Computed values

formula & symmetry & case & functional & computed minimum vertical band gap [eV] \\
\hline
HfZr$_2$TiO$_8$ & Pmm2 & 3 GPa & GGA-PBEsol & 1.807 \\